Computed values

Calculations on K2SnSeTe [P21/m] (+0.75% uniaxial strain along [010]) with hybrid DFT (HSE06) yield a longest distance from Se to its first shell of neighbours of 2.580 Å and a mean transverse strain of -0.157 %.